Crystal	Symmetry	System	Method	Remark	Result
SrAgVTe3	P21/m	neutral vanadium on the Te site (next to 1 Ag and 2 V), supercell of 24 atoms	PBEsol+DMFT	-	maximum long-time d-shell magnetic moment in the paramagnetic phase 3.199 Bohr magnetons; largest instantaneous d-shell magnetic moment 3.355 Bohr magnetons
La2FeSnO6	R-3	La-site Y (Y_{La}), 1/6 substitution	BEEF-vdW	not the ground state	total magnetic moment per cell 12 Bohr magnetons; highest spin magnetic moment among all atomic sites 3.569 Bohr magnetons
MnRuIn2Sn2	P4212	-	r2SCAN meta-GGA	doubtful: it includes the strain energy of another functional's geometry	heat of formation -0.08 eV per atom
MgCd2S3 (010) surface	Cmc21	10.6 Å thick film	r2SCAN meta-GGA	-	electron affinity χ 3.91 eV
In4Al4P7As	Pm	-	TASK	-	calculated widest band gap in the vicinity of the Fermi level 2.138 eV; calculated gap between the highest occupied and lowest unoccupied levels 2.138 eV
cubic CaSiO3 perovskite	-	Si-site Re (Re_{Si}), 1/8 substitution	BLYP	-	calculated gap between the highest occupied and lowest unoccupied levels 1.108 eV
BaCu2Si	Pmmn	neutral Si interstitial, 32-atom cell, from the pure elements	r2SCAN meta-GGA	-	energy of formation 1.16 eV
Sc6Te4S	C2/m	-	DFT (PBEsol)	-	heat of formation -1.17 eV per atom